optB88-vdW on rev-vdW-DF2 geometries run on bare NiAl(110) surface, ordered monolayer of the carboxylic acid C12H25NO2 (R-COOH → RCOO* + ½ H2, R = 11-aminoundecyl), molecular coverage 3.46 nm⁻², 2 per periodic cell (remark: not checked against measurements; noisy by about 0.05 eV) finished: Φ_bare = 4.88 eV
r2SCAN+rVV10 on rev-vdW-DF2 geometries run on bare Ir(111) substrate, ordered monolayer of the thiol C10H5F17S (R-SH → RS* + ½ H2, R = 1H,1H,2H,2H-perfluorodecyl), molecular coverage 2.24 nm⁻², 1 per periodic cell (remark: not checked against measurements) finished: Φ_bare = 5.64 eV
optB88-vdW on rev-vdW-DF2 geometries run on bare Al(111) substrate, ordered monolayer of the phosphonic acid C12H11O3P (R-PO(OH)2 → RPO3H* + ½ H2, R = biphenyl-4-yl), molecular coverage 4.84 nm⁻², 2 per periodic cell (remark: not checked against measurements; noisy by about 0.05 eV) finished: Φ_bare = 4.23 eV
optB88-vdW on rev-vdW-DF2 geometries run on bare RuAl(110) surface, ordered monolayer of the phosphonic acid C12H11O3P (R-PO(OH)2 → RPO3H* + ½ H2, R = biphenyl-4-yl), molecular coverage 3.99 nm⁻², 2 per periodic cell (remark: not checked against measurements; r2SCAN+rVV10's magnetism here may be an artefact; noisy by about 0.05 eV) finished: Φ_bare = 4.91 eV
rev-vdW-DF2 run on bare Ta(110) substrate, ordered monolayer of the carboxylic acid C7H6O2 (R-COOH → RCOO* + ½ H2, R = phenyl), molecular coverage 4.35 nm⁻², 2 per periodic cell (remark: not checked against measurements) finished: Φ_bare = 5.01 eV
rev-vdW-DF2 run on bare Pt(111) substrate, ordered monolayer of the alkyne C8H6 (R-C≡CH → RCC* + ½ H2, R = phenyl), molecular coverage 5 nm⁻², 2 per periodic cell (remark: not checked against measurements) finished: Φ_bare = 5.97 eV
optB88-vdW on rev-vdW-DF2 geometries run on bare CoSi2(111), ending in a Si-Co-Si trilayer, ordered monolayer of the carboxylic acid C11H5F17O2 (R-COOH → RCOO* + ½ H2, R = 1H,1H,2H,2H-perfluorodecyl), molecular coverage 2.34 nm⁻², 2 per periodic cell (remark: not checked against measurements; noisy by about 0.05 eV) finished: Φ_bare = 5.32 eV